Cs2ZrO3 in Cmcm, #63 was studied in hybrid DFT (HSE06), where its magnetic moment equals 0.00 μB per atom.
CsRbPdC2 in P3m1, #156 was studied in DFT (r2SCAN), where its magnetic moment equals 0.00 μB per atom.
Hf2IrCuSn2 in I-42d, #122 was studied in DFT (r2SCAN), where its magnetic moment equals 0.00 μB per atom.
GaO in P6_3/mmc, #194 was studied in r²SCAN+rVV10, where its magnetic moment equals 0.00 μB per atom.
ScOI in C2/m was studied in r²SCAN+D4, where its magnetic moment equals 0.00 μB per atom.
Within rev-vdW-DF2, Bi2TeF4 in R3m, #160 is found to have a magnetic moment of 0.00 μB per atom.
PbMnTeI2 in P3m1, #156 was studied in r²SCAN+rVV10, where its magnetic moment equals 0.00 μB per atom.
Li9Ag3Sb4 in P-43m was studied in DFT (r2SCAN), where its magnetic moment equals 0.00 μB per atom.